Simulation summary

HSE06 on r2SCAN geometries run on amorphous In-Ga-Zn oxide (In:Ga:Zn = 1:4:1), Ga atom (bonded to 5 O; 3.16 Å from the defect) at interstitial H (charge -1; as H on metal; nearest metals Ga at 1.6 Å, Zn at 2.4 Å, Ga at 2.8 Å, Zn at 2.9 Å and Ga at 3.0 Å) (remark: such values missed their lab check; a learned potential made the glass; usually not the lowest form at this charge) finished: ⁷¹Ga quadrupole coupling C_Q (eQV_zz/h) = -19.5 MHz
rev-vdW-DF2 run on reaction cyclo[CH2CH2CH2CH2CH]* → cyclo[CH2CH2CH2CHCH]* + H* on Mo/N-terminated β-Mo2N(001) finished: d(C–H) at the transition state for the bond being cleaved = 1.57 angstrom, imaginary frequency of the transition state (magnitude, rigid slab) = 910 cm-1, net charge on the adsorbate at the saddle point (Bader partitioning) = -0.58 e, ZPE difference between transition state and initial state = -0.12 eV
GGA-PBEsol run on BN [F-43m], F migration by the vacancy mechanism, path: the lowest for long-range travel, on N's site, paired with a vacancy of N, charge +3 (remark: the pair may not be bound; a rival form or path lies close; not checked against measurements) finished: activation volume for migration (positive when the barrier increases with pressure) = 3.0 Å3, dE_m/dε for in-plane biaxial strain, (001) plane (ε > 0 in tension, min. over orientations) = -331 meV/%, dE_m/dε for in-plane biaxial strain, (001) plane (ε > 0 in tension, max. over orientations) = 81 meV/%, minimum strain derivative of the migration barrier over orientations, uniaxial stress along [110] (tensile strain positive) = -338 meV/%, max. dE_m/dε over orientations (uniaxial stress ∥ [110], tensile ε > 0) = 74 meV/%
r²SCAN run on bixbyite yttria, substitutional N on the O site complexed with substitutional Si on the Y site (N_O–Si_Y), charge +4, C1 symmetry, local vibrational mode: the 5th highest of 6 (remark: its lab check passed, but had no case like this) finished: ω_harm = 706 cm-1, harmonic wavenumber for ²⁸Si → ³⁰Si isotopic substitution at the Si atom of the defect = 704 cm-1, harmonic wavenumber after ¹⁴N → ¹⁵N isotopic substitution at the defect N atom = 695 cm-1, ¹⁸O-labelled mode wavenumber in the harmonic approximation (label replacing one ¹⁶O at 1.46 Å from the N of the defect) = 694 cm-1